First-principles data

Crystal & Space group & Functional & Remark & Highest zone-center phonon [cm-1] \\
\hline
orthorhombic GaYZr₂ & Cmcm, No. 63 & PET-OMAD-S (machine-learned potential) & without LO-TO splitting & 191 \\
rhombohedral F₆InZn & R3̄, No. 148 & SevenNet-0 (machine-learned potential) & without LO-TO splitting & 515 \\